DFT-PBEsol gives TiAgAl₂ (space group I4̄m2) (remark: without LO-TO splitting) a maximum zone-center phonon frequency (no LO-TO splitting) of 322 1/cm.
DFT (LDA) predicts that β-brass (CuZn) ((111) in-plane biaxial strain of +2%, no out-of-plane cell relaxation) has a computed E_gap of 0.00 eV. In the lab, unstrained CuZn (Pm-3m) shows a band gap of 0 eV (metallic, no gap).